Calculated properties

Formula	Symmetry	Case	Functional	Remark	Result
Bi2Si3O9	P63/m, No. 176	-	r²SCAN	-	Bi-projected mean phonon frequency 110 cm-1; Si-projected mean phonon frequency 591 cm-1; O-projected mean phonon frequency 487 cm-1
Li4WO5	P-1, No. 2	-	r²SCAN	-	mean on-site interatomic force constant (IFC) for Li 58 N/m; mean on-site interatomic force constant (IFC) for W 722 N/m; mean on-site interatomic force constant (IFC) for O 234 N/m
Al2GeTe	I-42d, No. 122	-	r2SCAN and r2SCAN+rVV10	signs depend on the cell's orientation	electro-optical coefficient r63 2.68 pm/V; electro-optical coefficient r41 2.58 pm/V
K3P11	Pbcn, No. 60	-	r2SCAN+rVV10	-	rms displacement u_rms of K along [100] at T = 298 K 0.176 Å; rms displacement of K along the b axis at 298 K 0.185 Å; r.m.s. amplitude of thermal vibration of K along the c-axis at T = 298 K 0.196 Å; rms displacement u_rms of P along [100] at T = 298 K 0.169 Å; rms displacement of P along the b axis at 298 K 0.174 Å; r.m.s. amplitude of thermal vibration of P along the c-axis at T = 298 K 0.161 Å
Li7Ge2	Cmmm, No. 65	hole-type charge carriers	HSE06 with spin–orbit coupling	-	300 K Seebeck coefficient when doped to 1e+18 carriers per cubic centimeter -3 μV/K; 300 K Seebeck coefficient when doped to 1e+19 carriers per cubic centimeter -3 μV/K; 300 K Seebeck coefficient when doped to 1e+20 carriers per cubic centimeter -4 μV/K; 300 K Seebeck coefficient when doped to 1e+21 carriers per cubic centimeter -6 μV/K
ε-silver vanadium oxide	-	-	r²SCAN	-	mean on-site interatomic force constant (IFC) for Ag 55 N/m; mean on-site interatomic force constant (IFC) for V 553 N/m; mean on-site interatomic force constant (IFC) for O 235 N/m
Gd7LuO12	I212121, No. 24	-	r²SCAN	-	cell volume per atom 16 A^3/atom
osmium disilicide	C2/m, No. 12	hole-type charge carriers	HSE06 with spin–orbit coupling	-	900 K Seebeck coefficient when doped to 1e+18 carriers per cubic centimeter 64 μV/K; 900 K Seebeck coefficient when doped to 1e+19 carriers per cubic centimeter 89 μV/K; 900 K Seebeck coefficient when doped to 1e+20 carriers per cubic centimeter 213 μV/K; 900 K Seebeck coefficient when doped to 1e+21 carriers per cubic centimeter 104 μV/K
Sc3BO6	Cmc21	-	r²SCAN	-	Sc-projected mean phonon frequency 285 cm-1; B-projected mean phonon frequency 773 cm-1; O-projected mean phonon frequency 482 cm-1
FeInF6	R-3, No. 148	-	r2SCAN+U	-	E_above_hull 7 meV per atom; mass per unit volume 4.34 g cm⁻³
Y2ZnO4	C2/m	-	r²SCAN	-	upper limit of the phonon spectrum 753 cm-1; highest Γ-point LO phonon wavenumber 753 cm-1; mean phonon frequency 314 cm-1; Debye temperature from the mean phonon frequency 603 K; largest phonon band gap 10 cm-1; zero-point vibrational energy 58.4 meV per atom
CsGa7	R-3m, No. 166	-	HSE06 with spin–orbit coupling	-	Seebeck coefficient S (undoped, DOS scattering, 300 K) 52 μV/K; Seebeck coefficient S (undoped, DOS scattering, 600 K) 101 μV/K; Seebeck coefficient S (undoped, DOS scattering, 900 K) 107 μV/K